Computed values

Within vdW-DF2, GaInNi<sub>2</sub> [P4/mmm, No. 123] is found to have a lowest optical phonon at the zone centre (negative if imaginary) of 71.35 cm⁻¹.

Within rVV10, C<sub>2</sub>F<sub>4</sub> [P2<sub>1</sub>/c, No. 14] (pressurized to 4 GPa) is found to have a lowest optical phonon at the zone centre (negative if imaginary) of 82.61 cm⁻¹.

Within SevenNet-0 (machine-learned potential), AsBi<sub>3</sub>Ga<sub>4</sub> [I-42m, No. 121] (using the Ga<sub>4</sub>AsSb<sub>3</sub> cell parameters) is found to have a lowest optical phonon at the zone centre (negative if imaginary) of 42.44 cm⁻¹.

Within rVV10, alpha-SnSe [Pnma] (+4.5% shear strain between [010] and [100]) is found to have a lowest optical phonon at the zone centre (negative if imaginary) of 23.22 cm⁻¹.

Within r2SCAN, GaGeNaO<sub>4</sub> [I-4, No. 82] is found to have a lowest optical phonon at the zone centre (negative if imaginary) of 128.7 cm⁻¹, a mean electronic relative permittivity of 2.748, a long-wavelength refractive index (mean over directions) of 1.658 and a birefringence (extraordinary less ordinary index) of 0.013.

Within Stillinger-Weber (force field), Cd<sub>2</sub>Se<sub>3</sub>Te<sub>2</sub>Zn<sub>3</sub> [R3m, No. 160] (-1% isotropic strain within the (11-20) plane) is found to have a lowest optical phonon at the zone centre (negative if imaginary) of 34.84 cm⁻¹.

KGaSe2 [C2/c] was studied in PET-OMAD-S (machine-learned potential), where its lowest optical phonon at the zone centre (negative if imaginary) equals 24.29 cm⁻¹.

WRh7 [Fm-3m] was studied in GFN1-xTB (tight binding), where its lowest optical phonon at the zone centre (negative if imaginary) equals 93.62 cm⁻¹.

AlCu<sub>2</sub>Ir [F-43m, No. 216] was studied in MACE-MPA-0 (machine-learned potential), where its lowest optical phonon at the zone centre (negative if imaginary) equals 130.1 cm⁻¹.

Within PBEsol, wurtzite-kesterite Cu<sub>2</sub>S<sub>4</sub>SiZn ([100] axis strained by +2%, remaining dimensions unchanged) is found to have a lowest optical phonon at the zone centre (negative if imaginary) of 69.16 cm⁻¹, a mean electronic relative permittivity of 7.786 and a long-wavelength refractive index (mean over directions) of 2.790.

Al<sub>2</sub>Cd<sub>2</sub>Se<sub>3</sub>Te<sub>2</sub> [P-3m1, No. 164] was studied in vdW-DF3-opt2, where its lowest optical phonon at the zone centre (negative if imaginary) equals 28.47 cm⁻¹.

Ba<sub>3</sub>Lu<sub>4</sub>O<sub>9</sub> [R3, No. 146] (+2.4% isotropic strain within the (10-10) plane) was studied in PBEsol, where its lowest optical phonon at the zone centre (negative if imaginary) equals 38.83 cm⁻¹, its mean electronic relative permittivity equals 4.358 and its long-wavelength refractive index (mean over directions) equals 2.088.

MoW<sub>2</sub> [Cmcm, No. 63] was studied in MACE-MPA-0 (machine-learned potential), where its lowest optical phonon at the zone centre (negative if imaginary) equals 120.0 cm⁻¹.

Within HISS, ScNbMoGa [P4mm] (+1% biaxial strain in the (110) plane) is found to have a lowest optical phonon at the zone centre (negative if imaginary) of 69.67 cm⁻¹.

Within r2SCAN, Ag<sub>2</sub>PbSeTe<sub>2</sub> [Cmc2<sub>1</sub>, No. 36] is found to have a lowest optical phonon at the zone centre (negative if imaginary) of 17.10 cm⁻¹.

NiSi<sub>3</sub>Ta<sub>8</sub> [P422, No. 89] was studied in PBEsol, where its lowest optical phonon at the zone centre (negative if imaginary) equals 104.6 cm⁻¹.

AlC<sub>2</sub>NbTi<sub>2</sub> [P6<sub>3</sub>mc, No. 186] was studied in PET-OMat-S (machine-learned potential), where its lowest optical phonon at the zone centre (negative if imaginary) equals 67.44 cm⁻¹.

MgHfF6 [Fm-3m] was studied in LDA, where its lowest optical phonon at the zone centre (negative if imaginary) equals 20.34 cm⁻¹.

Within PET-OMat-S (machine-learned potential), BaPb<sub>16</sub>Sr<sub>7</sub> [Pm, No. 6] is found to have a lowest optical phonon at the zone centre (negative if imaginary) of 17.05 cm⁻¹.

AgCuS [Cmcm] was studied in PBEsol, where its lowest optical phonon at the zone centre (negative if imaginary) equals 34.15 cm⁻¹.

Within AM05, HfRu3B [Pm-3m] is found to have a lowest optical phonon at the zone centre (negative if imaginary) of 134.5 cm⁻¹.

AsBiLu<sub>2</sub> [R-3m, No. 166] was studied in MACE-MPA-0 (machine-learned potential), where its lowest optical phonon at the zone centre (negative if imaginary) equals 84.79 cm⁻¹.

Within r2SCAN, Ga<sub>4</sub>O<sub>8</sub>Sn [C2/m, No. 12] is found to have a lowest optical phonon at the zone centre (negative if imaginary) of 105.6 cm⁻¹, a mean electronic relative permittivity of 3.640 and a long-wavelength refractive index (mean over directions) of 1.908.

Within HSE06, C<sub>3</sub>Ta<sub>2</sub>Ti [Immm, No. 71] is found to have a lowest optical phonon at the zone centre (negative if imaginary) of 143.2 cm⁻¹.

Within HISS+SOC, BiCa<sub>2</sub>Rb<sub>2</sub>Sb [P4mm, No. 99] is found to have a lowest optical phonon at the zone centre (negative if imaginary) of 41.42 cm⁻¹.

Within HSE06, InVSe2 [P-6m2] (+1.5% shear strain between [0001] and [1-100]) is found to have a lowest optical phonon at the zone centre (negative if imaginary) of 23.52 cm⁻¹.

Pb3SnSe4 [R-3m] (-1% biaxial strain in the (0001) plane) was studied in CHGNet 0.3.0 (machine-learned potential), where its lowest optical phonon at the zone centre (negative if imaginary) equals 17.19 cm⁻¹.

Within PBEsol, Cu2ZnZrSe4 [I-42m] (+3% shear strain between [001] and [100]) is found to have a lowest optical phonon at the zone centre (negative if imaginary) of 42.21 cm⁻¹.

K2ThGeSeS3 [Pm] was studied in PET-OMat-S (machine-learned potential), where its lowest optical phonon at the zone centre (negative if imaginary) equals -94.02 cm⁻¹.

Ca<sub>6</sub>Se<sub>3</sub>Te<sub>2</sub> [C2/m, No. 12] was studied in LDA, where its lowest optical phonon at the zone centre (negative if imaginary) equals 70.55 cm⁻¹.

Within PBEsol, Al<sub>4</sub>BSb<sub>5</sub> [Imm2, No. 44] is found to have a lowest optical phonon at the zone centre (negative if imaginary) of 49.83 cm⁻¹, a mean lattice thermal conductivity at 300 K of 21.13 W/(m K) and a mean lattice thermal conductivity at 300 K with a single isotope of each element of 21.58 W/(m K).

Within rVV10, MoO<sub>4</sub>S<sub>4</sub>W<sub>3</sub> [Pm, No. 6] is found to have a lowest optical phonon at the zone centre (negative if imaginary) of 18.63 cm⁻¹.